Q: What does r2SCAN give for iridium [Fm-3m, no. 225] (in biaxial tension in (111), equal strains in the plane, free along its normal)?
A: The separation r(Ir–Ir) of the neighboring atoms pulled apart most when biaxially strained by 0% is 2.718 angstrom, the separation r(Ir–Ir) of the neighboring atoms pulled apart most when biaxially strained by 0.8% is 2.739 angstrom, the separation r(Ir–Ir) of the neighboring atoms pulled apart most when biaxially strained by 2% is 2.772 angstrom, the separation r(Ir–Ir) of the neighboring atoms pulled apart most when biaxially strained by 4% is 2.826 angstrom and the separation r(Ir–Ir) of the neighboring atoms pulled apart most when biaxially strained by 6% is 2.881 angstrom.